Calculated properties

- Au$_{2}$CuTi [P4mm, tetragonal]: r2SCAN meta-GGA mean density of states in a window of roughly ±0.2 eV centred on E$_{F}$ 0.565 states/eV per atom, average Fermi velocity 3.580 10⁵ m/s, spin polarization ratio near the Fermi energy 25.53 %, largest local magnetic moment (spin contribution) 0.780 μB, ħω_p (directional average) 4.131 eV, unscreened plasma energy in the basal plane 4.136 eV